Ge dangling bond (backed by two Si and one Ge) with added SH near the interface of SiO2 on relaxed Si0.25Ge0.75(001), d_int = 1.4 Å (in Si0.25Ge0.75, from interface #1); DFT (r2SCAN) (remark: one site in one model; its depth differs with its charge; this method missed its lab check); S-H bond length (charge state 0): 1.343 Å; harmonic S-H stretch wavenumber (charge state 0): 2675 cm-1; anharmonic S-H stretch wavenumber (charge state 0): 2581 cm-1; harmonic S-D stretch wavenumber (charge state 0): 1921 cm-1; anharmonic S-D stretch wavenumber (charge state 0): 1872 cm-1